DFT results

At the r²SCAN+U level, monoclinic Fe(SeO<sub>4</sub>)F (C2/c) shows an electron DOS mass m<sub>de</sub> of 4.1 m_0, a N<sub>C</sub> (300 K) of 2.1e+20 cm⁻³, a separation between the lowest conduction band and the next one of the same spin of 0.09 eV, a hole mass of 3.2 m_0, a m<sub>h</sub>* (DOS) of 4.1 m_0 and an effective density of states in the valence band at 300 K of 2.1e+20 cm⁻³.
At the r²SCAN+rVV10 level, rhombohedral Cs<sub>2</sub>Rb<sub>2</sub>HgSb<sub>2</sub> (R-3m) shows an electron DOS mass m<sub>de</sub> of 0.29 m_0, a N<sub>C</sub> (300 K) of 4e+18 cm⁻³, an energy separation to the next conduction band of 1.04 eV, a hole mass of 1.5 m_0, a m<sub>h</sub>* (DOS) of 3.2 m_0 and an effective density of states in the valence band at 300 K of 1.5e+20 cm⁻³.
At the r²SCAN+U level, BaSrCo2O6 (P-6m2) shows an electron DOS mass m<sub>de</sub> of 12 m_0, a N<sub>C</sub> (300 K) of 1e+21 cm⁻³, a separation between the lowest conduction band and the next one of the same spin of 0.00 eV, an energy separation to the opposite-spin conduction band minimum of 0.29 eV, a hole mass of 2.8 m_0 and a m<sub>h</sub>* (DOS) of 3.7 m_0.
At the r²SCAN level, tetragonal NaBa<sub>2</sub>Al<sub>2</sub>H<sub>11</sub> (I4/mmm) shows an electron DOS mass m<sub>de</sub> of 1.2 m_0, a N<sub>C</sub> (300 K) of 3.2e+19 cm⁻³, an energy separation to the next conduction band of 0.41 eV, a hole mass of 0.98 m_0, a m<sub>h</sub>* (DOS) of 1.0 m_0 and an effective density of states in the valence band at 300 K of 2.5e+19 cm⁻³.
According to r²SCAN, trigonal CaSiTeO<sub>6</sub> (P312) has an electron DOS mass m<sub>de</sub> of 0.59 m_0, a N<sub>C</sub> (300 K) of 1.1e+19 cm⁻³, an energy separation to the next conduction band of 3.84 eV, a hole mass of 6.9 m_0, a m<sub>h</sub>* (DOS) of 14 m_0 and an effective density of states in the valence band at 300 K of 1.3e+21 cm⁻³.
According to r²SCAN+rVV10, PtHI (Ama2) has an electron DOS mass m<sub>de</sub> of 3.1 m_0, a N<sub>C</sub> (300 K) of 1.4e+20 cm⁻³, an energy separation to the next conduction band of 0.19 eV, a hole mass of 0.78 m_0, a m<sub>h</sub>* (DOS) of 1.5 m_0 and an effective density of states in the valence band at 300 K of 4.8e+19 cm⁻³.
According to r²SCAN+rVV10, C19H18FNO (P21) has an electron DOS mass m<sub>de</sub> of 14 m_0, a N<sub>C</sub> (300 K) of 1.3e+21 cm⁻³, an energy separation to the next conduction band of 0.00 eV, a hole mass of 34 m_0, a m<sub>h</sub>* (DOS) of 13 m_0 and an effective density of states in the valence band at 300 K of 1.2e+21 cm⁻³.
At the r²SCAN level, orthorhombic Sr<sub>3</sub>ZrF<sub>10</sub> (Cmcm) shows an electron DOS mass m<sub>de</sub> of 9.5 m_0, a N<sub>C</sub> (300 K) of 7.3e+20 cm⁻³, an energy separation to the next conduction band of 0.01 eV, a hole mass of 11 m_0, a m<sub>h</sub>* (DOS) of 7.9 m_0 and an effective density of states in the valence band at 300 K of 5.6e+20 cm⁻³.
According to r²SCAN+rVV10, C8H8O4F2 (P-1) has an electron DOS mass m<sub>de</sub> of 3.2 m_0, a N<sub>C</sub> (300 K) of 1.4e+20 cm⁻³, an energy separation to the next conduction band of 2.12 eV, a hole mass of 3.6 m_0, a m<sub>h</sub>* (DOS) of 6.5 m_0 and an effective density of states in the valence band at 300 K of 4.2e+20 cm⁻³.
According to r²SCAN+rVV10, monoclinic C<sub>3</sub>H<sub>3</sub>CsN<sub>2</sub>O<sub>3</sub>S (P2<sub>1</sub>/c) has an electron DOS mass m<sub>de</sub> of 4.9 m_0, a N<sub>C</sub> (300 K) of 2.7e+20 cm⁻³, an energy separation to the next conduction band of 0.11 eV, a m<sub>h</sub>* (DOS) of 25 m_0, an effective density of states in the valence band at 300 K of 3.1e+21 cm⁻³ and an E(VB) − E(VB−1) of 0.00 eV.
According to r²SCAN, Mg3TeO6 (R3) has an electron DOS mass m<sub>de</sub> of 0.47 m_0, a N<sub>C</sub> (300 K) of 8.1e+18 cm⁻³, an energy separation to the next conduction band of 4.45 eV, a hole mass of 7.0 m_0, a m<sub>h</sub>* (DOS) of 17 m_0 and an effective density of states in the valence band at 300 K of 1.7e+21 cm⁻³.
At the r²SCAN+U level, orthorhombic NiScAlO<sub>4</sub> (Imma) shows an electron DOS mass m<sub>de</sub> of 3.1 m_0, a N<sub>C</sub> (300 K) of 1.4e+20 cm⁻³, a separation between the lowest conduction band and the next one of the same spin of 0.00 eV, a hole mass of 1.9 m_0, a m<sub>h</sub>* (DOS) of 4.2 m_0 and an effective density of states in the valence band at 300 K of 2.2e+20 cm⁻³.
At the r²SCAN level, tetragonal CaCu<sub>2</sub>O<sub>2</sub> (I4<sub>1</sub>/amd) shows an electron DOS mass m<sub>de</sub> of 0.27 m_0, a N<sub>C</sub> (300 K) of 3.5e+18 cm⁻³, an energy separation to the next conduction band of 0.32 eV, a hole mass of 1.7 m_0, a m<sub>h</sub>* (DOS) of 3.1 m_0 and an effective density of states in the valence band at 300 K of 1.4e+20 cm⁻³.
According to r²SCAN, Li4PaS4 (C2/m) has an electron DOS mass m<sub>de</sub> of 13 m_0, a N<sub>C</sub> (300 K) of 1.2e+21 cm⁻³, a separation between the lowest conduction band and the next one of the same spin of 0.19 eV, a m<sub>h</sub>* (DOS) of 25 m_0, an effective density of states in the valence band at 300 K of 3.1e+21 cm⁻³ and a VB1–VB2 splitting in the spin channel of the VBM of 2.19 eV.
At the r²SCAN+rVV10 level, triclinic C<sub>8</sub>H<sub>22</sub>N<sub>8</sub>NiO<sub>10</sub> (P-1) shows an electron DOS mass m<sub>de</sub> of 10 m_0, a N<sub>C</sub> (300 K) of 8.1e+20 cm⁻³, a separation between the lowest conduction band and the next one of the same spin of 0.08 eV, an energy separation to the opposite-spin conduction band minimum of 0.76 eV, a m<sub>h</sub>* (DOS) of 19 m_0 and an effective density of states in the valence band at 300 K of 2.1e+21 cm⁻³.
At the r²SCAN+rVV10 level, triclinic C<sub>11</sub>H<sub>18</sub>Cl<sub>2</sub>N<sub>4</sub>OPdS (P-1) shows an electron DOS mass m<sub>de</sub> of 4.7 m_0, a N<sub>C</sub> (300 K) of 2.6e+20 cm⁻³, an energy separation to the next conduction band of 0.02 eV, a m<sub>h</sub>* (DOS) of 17 m_0, an effective density of states in the valence band at 300 K of 1.7e+21 cm⁻³ and an E(VB) − E(VB−1) of 0.00 eV.
According to r²SCAN, SnTaNbO6 (P-31c) has an electron DOS mass m<sub>de</sub> of 2.5 m_0, a N<sub>C</sub> (300 K) of 9.7e+19 cm⁻³, an energy separation to the next conduction band of 0.11 eV, a hole mass of 0.63 m_0, a m<sub>h</sub>* (DOS) of 0.62 m_0 and an effective density of states in the valence band at 300 K of 1.2e+19 cm⁻³.
According to r²SCAN, trigonal Ba<sub>3</sub>Ga<sub>2</sub>SnO<sub>8</sub> (P-3m1) has an electron DOS mass m<sub>de</sub> of 0.39 m_0, a N<sub>C</sub> (300 K) of 6.2e+18 cm⁻³, an energy separation to the next conduction band of 2.25 eV, a hole mass of 8.1 m_0, a m<sub>h</sub>* (DOS) of 12 m_0 and an effective density of states in the valence band at 300 K of 9.9e+20 cm⁻³.
According to r²SCAN+U, cubic CaCrF<sub>6</sub> (Fm-3m) has an electron DOS mass m<sub>de</sub> of 4.1 m_0, a N<sub>C</sub> (300 K) of 2.1e+20 cm⁻³, a separation between the lowest conduction band and the next one of the same spin of 2.82 eV, an energy separation to the opposite-spin conduction band minimum of 1.51 eV, a hole mass of 11 m_0 and a m<sub>h</sub>* (DOS) of 11 m_0.
At the r²SCAN level, monoclinic Na<sub>3</sub>WN<sub>3</sub> (Cc) shows an electron DOS mass m<sub>de</sub> of 0.88 m_0, a N<sub>C</sub> (300 K) of 2.1e+19 cm⁻³, an energy separation to the next conduction band of 0.65 eV, a hole mass of 5.4 m_0, a m<sub>h</sub>* (DOS) of 5.4 m_0 and an effective density of states in the valence band at 300 K of 3.2e+20 cm⁻³.
According to r²SCAN, rhombohedral PbPa<sub>2</sub>O<sub>7</sub> (R-3m) has an electron DOS mass m<sub>de</sub> of 2.2 m_0, a N<sub>C</sub> (300 K) of 8.3e+19 cm⁻³, an energy separation to the next conduction band of 2.53 eV, a hole mass of 4.3 m_0, a m<sub>h</sub>* (DOS) of 18 m_0 and an effective density of states in the valence band at 300 K of 1.9e+21 cm⁻³.
According to r²SCAN, tetragonal K<sub>2</sub>Pa<sub>2</sub>O<sub>5</sub>F<sub>2</sub> (I4/mmm) has an electron DOS mass m<sub>de</sub> of 9.8 m_0, a N<sub>C</sub> (300 K) of 7.7e+20 cm⁻³, an energy separation to the next conduction band of 0.05 eV, a hole mass of 0.98 m_0, a m<sub>h</sub>* (DOS) of 3.5 m_0 and an effective density of states in the valence band at 300 K of 1.6e+20 cm⁻³.
At the r²SCAN+rVV10 level, monoclinic Rb<sub>3</sub>Ce<sub>2</sub>HoS<sub>6</sub> (C2/m) shows an electron DOS mass m<sub>de</sub> of 1.3 m_0, a N<sub>C</sub> (300 K) of 3.5e+19 cm⁻³, a separation between the lowest conduction band and the next one of the same spin of 0.08 eV, an energy separation to the opposite-spin conduction band minimum of 0.11 eV, a m<sub>h</sub>* (DOS) of 14 m_0 and an effective density of states in the valence band at 300 K of 1.3e+21 cm⁻³.
According to r²SCAN, cubic perovskite BaNpO<sub>3</sub> has an electron DOS mass m<sub>de</sub> of 2.4 m_0, a N<sub>C</sub> (300 K) of 9.5e+19 cm⁻³, a separation between the lowest conduction band and the next one of the same spin of 0.00 eV, a hole mass of 2.2 m_0, a m<sub>h</sub>* (DOS) of 3.2 m_0 and an effective density of states in the valence band at 300 K of 1.5e+20 cm⁻³.
According to r²SCAN+rVV10, Na2ScBr5 (Cmcm) has an electron DOS mass m<sub>de</sub> of 3.8 m_0, a N<sub>C</sub> (300 K) of 1.9e+20 cm⁻³, an energy separation to the next conduction band of 0.00 eV, a hole mass of 2.2 m_0, a m<sub>h</sub>* (DOS) of 2.8 m_0 and an effective density of states in the valence band at 300 K of 1.2e+20 cm⁻³.
According to r²SCAN+U, monoclinic Co<sub>3</sub>Nb(PO<sub>4</sub>)<sub>4</sub> (Pm) has an electron DOS mass m<sub>de</sub> of 22 m_0, a N<sub>C</sub> (300 K) of 2.5e+21 cm⁻³, a separation between the lowest conduction band and the next one of the same spin of 0.12 eV, a m<sub>h</sub>* (DOS) of 17 m_0, an effective density of states in the valence band at 300 K of 1.7e+21 cm⁻³ and a VB1–VB2 splitting in the spin channel of the VBM of 0.15 eV.
According to r²SCAN, calcite-type nitrate of soda has an electron DOS mass m<sub>de</sub> of 3.0 m_0, a N<sub>C</sub> (300 K) of 1.3e+20 cm⁻³, an energy separation to the next conduction band of 0.28 eV, a hole mass of 8.6 m_0, a m<sub>h</sub>* (DOS) of 31 m_0 and an effective density of states in the valence band at 300 K of 4.4e+21 cm⁻³.
At the r²SCAN level, tetragonal NaAlSe<sub>2</sub> (I4/mcm) shows an electron DOS mass m<sub>de</sub> of 0.22 m_0, a N<sub>C</sub> (300 K) of 2.6e+18 cm⁻³, an energy separation to the next conduction band of 1.33 eV, a hole mass of 0.89 m_0, a m<sub>h</sub>* (DOS) of 1.2 m_0 and an effective density of states in the valence band at 300 K of 3.1e+19 cm⁻³.
At the r²SCAN+rVV10 level, orthorhombic CsCuBrCl (Cmcm) shows an electron DOS mass m<sub>de</sub> of 0.35 m_0, a N<sub>C</sub> (300 K) of 5.2e+18 cm⁻³, an energy separation to the next conduction band of 1.34 eV, a hole mass of 3.5 m_0, a m<sub>h</sub>* (DOS) of 5.2 m_0 and an effective density of states in the valence band at 300 K of 3e+20 cm⁻³.
At the r²SCAN+rVV10 level, monoclinic C<sub>16</sub>H<sub>12</sub>K<sub>2</sub>O<sub>6</sub> (P2<sub>1</sub>/c) shows an electron DOS mass m<sub>de</sub> of 5.2 m_0, a N<sub>C</sub> (300 K) of 3e+20 cm⁻³, an energy separation to the next conduction band of 0.00 eV, a hole mass of 14 m_0, a m<sub>h</sub>* (DOS) of 14 m_0 and an effective density of states in the valence band at 300 K of 1.3e+21 cm⁻³.
At the r²SCAN level, monoclinic Na<sub>2</sub>SiS<sub>3</sub> (P2<sub>1</sub>/c) shows an electron DOS mass m<sub>de</sub> of 2.1 m_0, a N<sub>C</sub> (300 K) of 7.5e+19 cm⁻³, an energy separation to the next conduction band of 0.00 eV, a hole mass of 2.9 m_0, a m<sub>h</sub>* (DOS) of 5.8 m_0 and an effective density of states in the valence band at 300 K of 3.5e+20 cm⁻³.
According to r²SCAN+rVV10, tetragonal CsBr<sub>2</sub> (I4/mmm) has an electron DOS mass m<sub>de</sub> of 2.5 m_0, a N<sub>C</sub> (300 K) of 1e+20 cm⁻³, an energy separation to the next conduction band of 2.39 eV, a hole mass of 1.0 m_0, a m<sub>h</sub>* (DOS) of 4.6 m_0 and an effective density of states in the valence band at 300 K of 2.5e+20 cm⁻³.